Computed values

Crystal; Space group; Theory; Shear modulus [GPa]; Elastic modulus (E) [GPa]; Poisson ratio; Calculated density [g/cm³]; B [GPa]; Universal anisotropic index
C8H10Br3Cu2NO2; P-1; r2SCAN+rVV10; 5.4; 14.6; 0.36; 2.77; 15.7; 8.0
Zn4Au3; Immm, #71; r2SCAN; 20.0; 56.9; 0.42; 13; 119; 8.3
tungsten(V) fluoride; C2/c, #15; r2SCAN+U+rVV10; 17.0; 41.9; 0.23; 5.88; 22.5; 1.7
Pt2Rh5; I4/mmm, #139; r2SCAN; 127; 330; 0.30; 15.1; 280; 0.18
Mg8Y3Ca; P3m1, #156; r2SCAN; 26.9; 66.2; 0.23; 2.61; 41.2; 0.13
PtTl2; I4/mcm; r2SCAN; 22.3; 60.8; 0.36; 14.8; 74.2; 0.65
Ga3PdCa3Si2; P-62m, #189; r2SCAN; 48.9; 119; 0.22; 4.58; 70.1; 0.27
Mn2Ga3; P-3m1; r2SCAN; 50.8; 125; 0.23; 6.63; 77.6; 0.97